Simulation summary

crystal	symmetry	system	theory	a-axis lattice constant [angstrom]	unit-cell parameter c [angstrom]	mean dopant-site bond length (CN = 6) [angstrom]	change in average atomic volume [%]
trigonal TiSnS2Se2	P-3m1	Al on the Ti site (Al_Ti), 1 in 4	r2SCAN+D3(BJ)	3.647	11.63	2.456	-1.810